- B2NP (space group Cm, monoclinic), uniaxial strain ε = -1.5% along [010]: r2SCAN+D3(BJ) longest N–X distance (X = first-shell neighbor) 1.541 angstrom, average transverse strain 0.233 %